{"formula": "O2_ads on platinum (111)", "xc": "rev-vdW-DF2", "shortest bond from adsorbate O to surface Pt [Å]": 2.01, "O-O bond length within the adsorbate [Å]": 1.40}